DFT results

Compound & Symmetry & Method & Mean Bader charge on lanthanum atoms [e] & Mean Bader charge on tin atoms [e] & Mean Bader charge on germanium atoms [e] \\
\hline
La5Sn2Ge2 & Cmce & r²SCAN & 1.35 & -1.75 & -1.64 \\